Formula, Symmetry, System, Method, Modulus of rigidity (G) [GPa], Modulus of elasticity [GPa]
CdVO3, Pnma, -, r2SCAN+rVV10, 34, 91
ZrGeO4 (zirconium germanate), I4_1/a, -, r2SCAN+rVV10, 100, 262
CuCrO4 (copper chromate), Cmcm, -, r²SCAN, 41, 106
Cu3Ru4O12, Im-3, no spin, r²SCAN, 105, 276
Si2CNF, P3m1, -, r2SCAN+rVV10, 58, 144
K2Te3 (potassium tritelluride), Pnma, -, r2SCAN+rVV10, 10, 25
Ba2PaP3, C2/m, -, r2SCAN+rVV10, 33, 84
Bi2ZnO6, P4_2/mnm, -, r2SCAN+rVV10, 59, 156
LiAlC, F-43m, -, r2SCAN+rVV10, 147, 326
Mn6RuOs, R-3m, -, r²SCAN, 49, 132
NiCoO2, R-3m, -, PBE, 83, 220
Pd2ZrIn, Fm-3m, -, r²SCAN, 36, 99